Simulation summary

ordered Cd0.5Mg0.5S0.5Se0.5 (P3m1, no. 156) | MACE-MPA-0 (machine-learned potential) | elastic stiffness c44 13.81 GPa | Hill-averaged Poisson ratio 0.351 | longitudinal sound velocity vl (polycrystalline) 4.131 km/s | polycrystalline transverse sound velocity 1.980 km/s | elastic Debye temperature θD 221.7 K